AlSb [F-43m]; PBE+D4; calculated band gap 1.25 eV [measured: band gap = 1.63 eV (zincblende)]
BiSbSe2S [R3m]; PBE+D3(BJ); mean electron mass 0.26 electron masses